Computed values

We ran ωB97M-V/SMD//B3LYP-D4 with no outer waters on [Co(C7H5O2)(H2O)5]⁺(aq) (octahedral, quartet, ligand bound by 1 carboxyl O; ligand, in any protonation state: benzoate) and found that its Co–O(carboxyl) Wiberg bond index is 0.21, its minimum cobalt–water Wiberg bond index is 0.15 and its max Wiberg BO for Co–aqua bonds is 0.16.